First-principles data

* α-cristobalite SiO2(101) with 4.9 single silanols per nm², reaction O-H* + Nb(NtBu)(NEt2)3 → O-Nb(NtBu)(NEt2)2* + HNEt2 (first ligand exchange), 1.63 nm² cell: r²SCAN+rVV10 difference in surface-normal dipole per cell, reacted surface without any gaseous product minus the step's starting surface (positive towards the vacuum) 0.71 e Å
* bare p(2×2)-reconstructed Si0.5Ge0.5(100) with buckled dimers, etch step (*Ge)2(*SiCl)GeCl → the surface without it + GeCl2(g) (GeCl2 leaving, with its neighbour's Cl; once the site has reacted with 1 Cl2), in-plane cell area of 1.22 nm²: r²SCAN+rVV10 (remark: one random arrangement of the alloy; the saddle covers only part of the step; the saddle may be that of another motion) Δμ_z per cell (TS − initial surface, z pointing out of the surface) 0.22 e Å, net charge on the reacting Si atom at the transition state from Hirshfeld population analysis 0.13 e, net charge on the reacting Cl atom at the transition state from Hirshfeld population analysis -0.08 e